DFT results

diffusion of the interstitial C along the coherent interface of C54 TiSi2(001) with O-terminated α-quartz SiO2(0001), 1:1 surface cell match, 0.1° rotation, SiO2 strained by -2.9% and -3.4%, a < b < c setting / DFT (PBEsol) (remark: the same calculation in r2SCAN missed its lab check; an idealized interface) / defect segregation energy with respect to bulk TiSi2 (negative = bound) -1.73 eV